{"compound": "wurtzite AlN containing 41.7 at.% scandium relative to total cations", "system": "-2% biaxially strained (0001) film, disorder represented by a single Al28Sc20N48 SQS, concerted polarization flip through the flat-layered hexagonal structure", "method": "r²SCAN+rVV10", "remark": "this method missed its lab check; real films switch at far lower fields", "intrinsic Ec from the steepest slope of the path (forward) [MV/cm]": 26.7, "Ec,int from the path's maximum slope, backward direction [MV/cm]": 26.9}
{"compound": "polar orthorhombic (Pca21) ZrO2 with Y on 12.5% of the cation sites and F on 6.25% of the anion sites", "system": "stress-free, single Zr28Y4O60F4 special quasirandom structure, collective polarization reversal through the Pbcm intermediate with oxygen crossing the cation planes", "method": "DFT (LDA)", "remark": "the same calculation in r2SCAN+rVV10 missed its lab check; real films switch at far lower fields", "intrinsic Ec from the steepest slope of the path (forward) [MV/cm]": 14.8, "Ec,int from the path's maximum slope, backward direction [MV/cm]": 14.9}